Simulation summary

Pd<sub>8</sub>Ge<sub>2</sub>Bi (C2/m) / r2SCAN / D(E<sub>F</sub>) 0.39 per eV per atom
SrRhBi (P21/c) / r²SCAN+rVV10 / D(E<sub>F</sub>) 0.25 per eV per atom
TiMnCoPt (F-43m) / r2SCAN / D(E<sub>F</sub>) 0.40 per eV per atom
Zr2AgZn (P4/mmm) / r2SCAN / D(E<sub>F</sub>) 0.81 per eV per atom
VIrAl<sub>2</sub> (P4/mmm) / r2SCAN / D(E<sub>F</sub>) 0.62 per eV per atom
ScHf<sub>3</sub>Ni<sub>2</sub> (Pmc2<sub>1</sub>) / r2SCAN / D(E<sub>F</sub>) 0.50 per eV per atom
Ca<sub>6</sub>IrSb<sub>2</sub> (P-62m) / r²SCAN+rVV10 / D(E<sub>F</sub>) 0.42 per eV per atom
Ca<sub>2</sub>Mg<sub>3</sub>Zn<sub>4</sub> (C2/m) / r2SCAN / D(E<sub>F</sub>) 0.49 per eV per atom
PdAg<sub>2</sub>Zn<sub>4</sub> (P2/m) / r2SCAN / D(E<sub>F</sub>) 0.30 per eV per atom
Th<sub>3</sub>Ge<sub>2</sub> (P4/mbm) / r2SCAN / D(E<sub>F</sub>) 0.82 per eV per atom
Ba2Cu12Zn5 (R-3m) / r2SCAN / D(E<sub>F</sub>) 0.48 per eV per atom
Mg<sub>4</sub>AgAu<sub>2</sub> (R-3m) / r2SCAN / D(E<sub>F</sub>) 0.28 per eV per atom
Sc<sub>3</sub>Pt<sub>2</sub>Ga<sub>4</sub> (C2/m) / r2SCAN / D(E<sub>F</sub>) 0.29 per eV per atom
TiNiPdZn (I-4m2) / r2SCAN / D(E<sub>F</sub>) 0.27 per eV per atom
AlTa<sub>3</sub>N<sub>4</sub> (Pm-3m) / r2SCAN / D(E<sub>F</sub>) 0.44 per eV per atom
RuIrGa2 (P4/mmm) / r2SCAN / D(E<sub>F</sub>) 0.26 per eV per atom